DFT results

According to r2SCAN with HSE06's shift, amorphous Sb52Te48 (remark: a learned potential made the glass) has a n (λ = 1550 nm) of 5.627.